Simulation summary

LAK ΔSCF on r2SCAN geometries run on a-InGaZnO4 (low density, 4.75 g/cc), O atom (neighbours Ga at 1.84 Å (which has 3 O), In at 2.12 Å (5 O), In at 2.13 Å (6 O); 2.94 Å from the defect) at an O vacancy (charge 0; the missing O was bonded to 2 Ga and 1 Zn; nearest metals Zn at 1.3 Å, Ga at 1.6 Å, Ga at 1.7 Å, Ga at 3.5 Å and In at 3.8 Å) (remark: not checked against measurements; a learned potential made the glass) finished: O 1s core-level binding energy shift relative to the O average in the defect-free film = -0.13 eV